DFT results

Compound & Symmetry & System & Functional & Result \\
\hline
HfCr$_4$Zn$_3$ & #123 & constrained to the HfCr$_4$Al$_3$ lattice & PET-OMat-S (machine-learned potential) & stiffness matrix element C44 81.33 GPa; Poisson's ratio (Voigt–Reuss–Hill average) 0.283; polycrystalline P-wave velocity 4.828 km/s; shear sound speed (polycrystalline) 2.657 km/s; θ$_D$ from elastic constants 358.6 K \\
ordered In$_{0.5}$Ga$_{0.5}$Sb & #156 & - & vdW-DF2 & stiffness matrix element C44 14.69 GPa; Poisson's ratio (Voigt–Reuss–Hill average) 0.254; empirical Vickers hardness estimate 2.651 GPa; polycrystalline P-wave velocity 3.312 km/s; shear sound speed (polycrystalline) 1.902 km/s; θ$_D$ from elastic constants 189.4 K \\
Y$_2$ScInO$_6$ & #148 & - & SevenNet-l3i5+D3(BJ) (machine-learned potential) & stiffness matrix element C44 49.14 GPa; Poisson's ratio (Voigt–Reuss–Hill average) 0.289; polycrystalline P-wave velocity 6.230 km/s; shear sound speed (polycrystalline) 3.392 km/s; θ$_D$ from elastic constants 471.6 K \\
TiMoCo3Ga3 & P-4m2 & - & PET-OMat-S (machine-learned potential) & stiffness matrix element C44 46.13 GPa; Poisson's ratio (Voigt–Reuss–Hill average) 0.414 \\